Formula	Symmetry	Case	Functional	Result
tetragonal Ge3 Mo1 Zr4	I4/mcm	-	HSE	N(E) within ~0.4 eV of E_F 0.397 states/eV per atom
HfFe4Al8	I4/mmm	at 5 GPa	r2SCAN+rVV10	N(E) within ~0.4 eV of E_F 0.413 states/eV per atom; spin polarisation near the Fermi level -23.91 %; largest atomic spin magnetic moment 1.735 μB
orthorhombic InSb (indium antimonide)	Pmna	[001] axis strained by +3%, remaining dimensions unchanged	v2-sregTM	N(E) within ~0.4 eV of E_F 0.555 states/eV per atom
trigonal Al3 O2 S1 Sc9	P3̄m1	-	GGA-PBEsol	N(E) within ~0.4 eV of E_F 0.683 states/eV per atom; arithmetic mean of the Voigt and Reuss shear moduli 62.07 GPa; E_VRH 154.3 GPa; elastic stiffness constant C11 179.7 GPa; elastic stiffness constant C12 57.34 GPa; elastic stiffness constant C13 64.41 GPa